DFT results

compound; case; method; result
gaseous CuCp(CNMe); name: (cyclopentadienyl)(methyl isocyanide)copper; ωB97X-D3(BJ); "smallest copper–carbon internuclear separation (central atom to ligand) 1.833 Å; longest centre–ligand distance r_max(Cu–C) 2.217 Å; angle at Cu between C and the center of the Cp ring 180 deg"
gaseous Cu(vtms); name: (vinyltrimethylsilane)copper; ωB97X-D3(BJ); "smallest copper–carbon internuclear separation (central atom to ligand) 2.371 Å; longest centre–ligand distance r_max(Cu–C) 2.384 Å"